Sc2GaAl2N5 (I-4m2) | PET-OMAD-S+D3(BJ) (machine-learned potential) | bulk elastic modulus 175 GPa
Al4NP2As (P-4m2) | DFT (LDA) | bulk elastic modulus 100 GPa